Calculated properties

HfO2(001) (monoclinic, fluorinated, bridging F: 7.6 nm⁻²), O atom (bonded to 2 H, and to Hf of the surface; donating an H bond to O) of intact adsorbed H2O, coverage 0.95 per nm² by r²SCAN on r²SCAN+rVV10 geometries (remark: one of several forms of this termination; the surface is metastable, as it has a lower form) => initial-state Bader charge of O (no core hole) -1.34 e, Bader charge on core-ionised O, counting the hole's positive charge -1.01 e, Bader electrons gained by the adsorbate upon core-hole creation (overestimates the charge transfer) 0.19